Computed values

[HSE06 ΔSCF on HSE06+D3(BJ) geometries] a-HfO2 on monolayer WS2, S atom (bonded to 3 W at 2.36 to 2.37 Å; 3.2 Å from the defect's centre; 1.4 Å into the monolayer WS2 from the other interface) at an S vacancy (charge 0; 1.5 Å into the monolayer WS2 from the interface) in a stack (remark: atoms' shifts narrowly missed their lab check; one small model of the interface): S 2p core-level shift vs. the average line in pristine monolayer WS2 = -0.18 eV
[r²SCAN ΔSCF] 2H-WS2 in P63/mmc, no. 194, niobium at the tungsten position adjacent to a missing sulfur atom (NbW–VS), 2H polytype, at the measured lattice, charge -1, atom: S with 2 W at 2.37 Å and 1 Nb at 2.42 Å, 2.4 Å from the defect (remark: such values missed their lab check, which had only other elements): binding-energy shift of the S 2p photoemission peak from its position in the defect-free material = -0.85 eV, S 2p BE shift due to initial-state effects, relative to the perfect lattice = -0.86 eV, final-state relaxation contribution to the S 2p BE shift from the perfect-lattice value = 0.01 eV
[HSE06 ΔSCF on r²SCAN geometries] monoclinic HfO2 in P21/c, no. 14, sulfur at the oxygen position adjacent to strontium at the hafnium position (SO–SrHf), charge -2, on the O site with 3 Hf at 2.04 to 2.14 Å, atom: S with 4 Hf at 2.39 to 3.17 Å, 7 O at 2.64 to 2.98 Å and 1 Sr at 2.77 Å, part of the defect (remark: such values missed their lab check, which had only other elements): S 2p core-level shift with respect to S_O in the 0 charge state = -0.64 eV
[HSE06 ΔSCF on r²SCAN geometries] diamond-cubic Ge in Fd-3m, no. 227, substitutional gallium impurity adjacent to a substitutional sulfur impurity (GaGe–SGe), at the measured lattice, charge +1, atom: S with 3 Ge at 2.48 to 2.49 Å and 1 Ga at 2.60 Å, part of the defect (remark: such values missed their lab check, which had only other elements; one k-point can split like atoms by about 0.3 eV): S 2p core-level shift with respect to S_Ge in the 0 charge state = 0.86 eV